DFT results

ScTc2 in I4/mmm by r²SCAN => E_f -0.24 eV/atom
CaLu3CO3 in Pmmm by r²SCAN => E_f -2.60 eV/atom
Cu4ZrSe4 in R3m by HSE => E_f -0.68 eV/atom
W4Re2C5 in P63/mmc, no spin by r²SCAN => E_f -0.14 eV/atom